First-principles data

## Al4InP3As2 in Imm2, -2.4% isotropic strain within the (001) plane
BLYP results
calculated minimum vertical band gap: 1.898 eV

## cesium thallium niobium selenide CsTl2NbSe4 in I-42m, same cell size and shape as RbTl2NbSe4
TPSS results
calculated minimum vertical band gap: 2.112 eV